A (110) slab of Au1 Ca1 La1 Pd1 (ca. 10 Å thick, outermost gold exchanged for nickel) was studied in PBEsol, where its WF equals 2.71 eV.
A (100) slab of Co1 Rh2 Se6 (~9 Å thick, indexed on the ordered crystal's axes, outermost Se replaced by S) was studied in HSE06, where its WF equals 5.40 eV.
A (100) slab of Fe4 Ni5 (approximately 11 Å thick, {110} in cubic notation, with cobalt replacing the outermost iron) was studied in PBEsol, where its WF equals 4.63 eV.
Within mBEEF, Pt(Nb)^0 (site 2 of 2) in a sheet of Nb2 Pt1 S8 Sn1 (36 atoms/cell) is found to have a WF of 6.04 eV.
Within HSE06, Ni6 Pt1 Zn2(100) (C2/m) (11.3 Å thin film) (remark: doubtful) is found to have a WF of 4.12 eV.
Within HSE06, the (110) surface of SrMg3La2 (P4/mmm) (5.6 Å film) is found to have a WF of 3.12 eV.
Within r2SCAN, Nb3 Ta10(010) (P-1) (16.2 Å thin film) is found to have a WF of 3.87 eV.
Co1 Ni2 Se4(010) (C2/m) (3.6 Å thin film) was studied in HSE06, where its WF equals 5.07 eV.